- BiSF in P3m1: r²SCAN+rVV10 conduction-band effective mass parallel to the ab plane 0.44 m0, electron effective mass along the c axis 0.42 m0
- CsCl-type MgTm: r2SCAN λ at the reflectance dip 480 nm, reflectance at the dip 51 %